- La3Cu3Ga (Cmcm): r²SCAN (remark: metallic, and in good metals electrons carry most of the heat) Pugh's ductility index (B/G) 3.43, compressional wave velocity 3.46 km/s, transverse sound velocity 1.59 km/s, average sound speed v_avg 1.79 km/s, Debye temperature θD 188 K, glass limit of κ_lat 0.46 W/m·K